DFT results

Formula	Space group	Method	Result
TiAuGaAl	Pmmm, No. 47	r²SCAN	unscreened plasma energy of free electrons 4.83 eV; least unscreened plasma energy over polarisations 4.68 eV; lowest plasmon 16.14 eV; sunlight absorbed by an opaque piece 47 %; daylight through a 10 nm film 27 %; width of hyperbolic range 0.00 eV
TlPu2Br6	P-31m	r²SCAN+U	formation energy -1.77 eV/atom
CaLaRh2Ga4	Amm2, No. 38	r²SCAN	states at the Fermi level per eV per atom of its element (Ca 3d) 0.25; states at the Fermi level per eV per atom of its element (La 5d) 0.53; states at the Fermi level per eV per atom of its element (La 4f) 0.072; states at the Fermi level per eV per atom of its element (Rh 4d) 0.39; states at the Fermi level per eV per atom of its element (Ga 4s) 0.057; states at the Fermi level per eV per atom of its element (Ga 4p) 0.36
Li2YbNb2O7	Imm2, No. 44	r²SCAN	sizes of spin moments (with spin-orbit coupling, Yb) 0.19 μB; net spin moment (with spin-orbit coupling) 0.17 μB per formula unit
AuZnGa	F-43m	r²SCAN	electrons per atom (filled shells, Ga 4p) 2.6; band centre from the Fermi level (filled shells, Ga 4p) -3.38 eV
ordered CaIrGa1.5Al0.5	Cm, No. 8	r²SCAN	nearest neighbours (Ir–Al) 2.51 Å; nearest neighbours (Ir–Ga) 2.54 Å; nearest neighbours (Ca–Ir) 2.89 Å
C7H6N6O2	P-1, No. 2	r²SCAN+rVV10	elastic constant (C45) 2.7 GPa; elastic constant (C46) -1.1 GPa; elastic constant (C56) -2.1 GPa
LaCu3Se3	R-3, No. 148	r²SCAN	quadrupole coupling size (Cu) 5.16 MHz; highest NQR line (Cu) 2.87 MHz; field gradient Vzz (Se) 2.47 ×10²¹ V/m²; field gradient's asymmetry (Se) 0.70
BaZn2(SeO3)2Cl2	R-3m, No. 166	r²SCAN	nearest neighbours (Se–O) 1.71 Å; nearest neighbours (Zn–O) 1.97 Å; nearest neighbours (Zn–Cl) 2.25 Å; nearest neighbours (Ba–O) 3.12 Å
TcIBr3	Cc, No. 9	r²SCAN+rVV10	mean Bader charge (Tc) 1.27 e; mean Bader charge (I) -0.15 e; mean Bader charge (Br) -0.37 e
moganite-type AlPO4	-	r²SCAN	electron density of states mass 0.51 m_e; effective density of conduction states at 300 K 9.1e+18 per cm³; distance to the next conduction band 1.28 eV; hole mass 9.1 m_e; hole density of states mass 8.8 m_e; effective density of valence states at 300 K 6.5e+20 per cm³
C10H8CdN6S2	Cmce, No. 64	r²SCAN+rVV10	elastic constant (C44) 3.5 GPa; elastic constant (C55) 11.2 GPa; elastic constant (C66) 7.7 GPa
CaFe2SiC	Cmcm	r²SCAN	states at the Fermi level 0.44 per eV per atom
ordered ScSb0.5As0.5	P63/mmc, No. 194	HSE	calculated band gap 0.00 eV
Sc7Ag2Te2	Imm2, No. 44	r²SCAN	log moment slope with log volume 1.79; hydrostatic bulk modulus 72.3 GPa
V4FeNi5	P4/mmm, No. 123	r²SCAN	plasma frequency 4.67 eV; rms Fermi velocity 3.61 ×10⁵ m/s; resistivity times mean free path 9.10 ×10⁻¹⁶ Ω m²; lowest plasma frequency 2.44 eV; highest plasma frequency 5.46 eV; resistivity times mean free path along best axis 6.90 ×10⁻¹⁶ Ω m²